Computed values

MACE-MPA-0 (machine-learned potential) gives MgHfPtZn [F-43m] (+1.5% biaxial strain in the (001) plane) an elastic strain energy of 3.537 meV/atom and a mean in-plane stress (negative in compression) of 2.205 GPa. PET-OMAD-S (machine-learned potential) predicts that CaPdAuGa [R3m] has a bulk modulus B0 of 57 GPa. r2SCAN meta-GGA gives CN3Ti4 [#10] a calculated density of 5.275 g/cm^3, an average nearest-neighbor distance of 2.121 angstrom, a cell length a of 5.112 angstrom, a cell length b of 2.954 angstrom, a lattice parameter c of 5.118 angstrom and an interaxial angle β in the conventional cell of 90.19 °. DD-RSH-CAM predicts that B3 BeSe (+1.6% biaxial strain in the (110) plane, other dimensions held) has a theoretical Eg of 3.91 eV. In experiments on unstrained BeSe (F-43m), the band gap is 4.2 eV.